Calculated properties

At the r2SCAN meta-GGA level, tetragonal YSc2Pd2 (P4/mbm, no. 127) shows a ⟨V_Bader⟩(Y) of 20.8 Å³, a ⟨V_Bader⟩(Sc) of 12.7 Å³ and a ⟨V_Bader⟩(Pd) of 29.8 Å³.
At the r2SCAN+U level, perovskite YbCoO3 shows a ⟨V_Bader⟩(Yb) of 11.4 Å³, a ⟨V_Bader⟩(Co) of 7.1 Å³ and a ⟨V_Bader⟩(O) of 10.6 Å³.
According to r2SCAN meta-GGA, Cu5AuGe (Cmmm) has a ⟨V_Bader⟩(Cu) of 12.2 Å³, a ⟨V_Bader⟩(Au) of 20.2 Å³ and a ⟨V_Bader⟩(Ge) of 16.6 Å³.
At the r2SCAN+rVV10 level, monoclinic La6Bi5Te (C2/m, no. 12) shows a ⟨V_Bader⟩(La) of 25.1 Å³, a ⟨V_Bader⟩(Bi) of 47.1 Å³ and a ⟨V_Bader⟩(Te) of 44.8 Å³.
According to r2SCAN meta-GGA, orthorhombic Mg2Rh5P3 (Cmc2_1, no. 36) has a ⟨V_Bader⟩(Mg) of 5.3 Å³, a ⟨V_Bader⟩(Rh) of 17.3 Å³ and a ⟨V_Bader⟩(P) of 14.7 Å³.
At the r2SCAN+rVV10 level, trigonal caesium bismuth bromide shows a ⟨V_Bader⟩(Cs) of 40.9 Å³, a ⟨V_Bader⟩(Bi) of 21.5 Å³ and a ⟨V_Bader⟩(Br) of 40.3 Å³.
According to r2SCAN+U, triclinic LaAg2CuF8 (P-1, no. 2) has a ⟨V_Bader⟩(Ag) of 17.3 Å³, a ⟨V_Bader⟩(La) of 17.7 Å³, a ⟨V_Bader⟩(Cu) of 11.5 Å³ and a ⟨V_Bader⟩(F) of 13.7 Å³.
At the r2SCAN meta-GGA level, trigonal BaSrAu2P2 (P-3m1, no. 164) shows a ⟨V_Bader⟩(Ba) of 25.7 Å³, a ⟨V_Bader⟩(Sr) of 18.3 Å³, a ⟨V_Bader⟩(Au) of 26.3 Å³ and a ⟨V_Bader⟩(P) of 25.0 Å³.
At the r2SCAN meta-GGA level, orthorhombic LaMgPdZn2 (Imm2, no. 44) shows a ⟨V_Bader⟩(La) of 23.1 Å³, a ⟨V_Bader⟩(Mg) of 7.1 Å³, a ⟨V_Bader⟩(Pd) of 27.2 Å³ and a ⟨V_Bader⟩(Zn) of 22.8 Å³.
At the r2SCAN meta-GGA level, monoclinic Sc2Hf3NbN6 (C2/m, no. 12) shows a ⟨V_Bader⟩(Sc) of 8.7 Å³, a ⟨V_Bader⟩(Hf) of 10.6 Å³, a ⟨V_Bader⟩(Nb) of 12.8 Å³ and a ⟨V_Bader⟩(N) of 12.3 Å³.
At the r2SCAN+U level, orthorhombic KCuPO4 (potassium copper phosphate) (Pbca, no. 61) shows a ⟨V_Bader⟩(K) of 20.8 Å³, a ⟨V_Bader⟩(Cu) of 11.2 Å³, a ⟨V_Bader⟩(P) of 2.9 Å³ and a ⟨V_Bader⟩(O) of 16.1 Å³.
According to r2SCAN meta-GGA, monoclinic NiAsSe (P2_1/c, no. 14) has a ⟨V_Bader⟩(Ni) of 11.5 Å³, a ⟨V_Bader⟩(As) of 18.8 Å³ and a ⟨V_Bader⟩(Se) of 21.2 Å³.
According to r2SCAN meta-GGA, tetragonal Y5AlS4 (I4/m, no. 87) has a ⟨V_Bader⟩(Y) of 16.1 Å³, a ⟨V_Bader⟩(Al) of 32.9 Å³ and a ⟨V_Bader⟩(S) of 27.8 Å³.
At the r2SCAN meta-GGA level, tetragonal ZrNiIr2 (P4/mmm, no. 123) shows a ⟨V_Bader⟩(Zr) of 11.2 Å³, a ⟨V_Bader⟩(Ni) of 11.6 Å³ and a ⟨V_Bader⟩(Ir) of 18.1 Å³.
According to r2SCAN meta-GGA, MgRuB4 (Pbam) has a ⟨V_Bader⟩(Mg) of 5.2 Å³, a ⟨V_Bader⟩(Ru) of 14.3 Å³ and a ⟨V_Bader⟩(B) of 9.2 Å³.
At the r2SCAN+U level, monoclinic Cs2NaVF6 (C2/m, no. 12) shows a ⟨V_Bader⟩(Cs) of 32.7 Å³, a ⟨V_Bader⟩(Na) of 8.0 Å³, a ⟨V_Bader⟩(V) of 7.7 Å³ and a ⟨V_Bader⟩(F) of 15.2 Å³.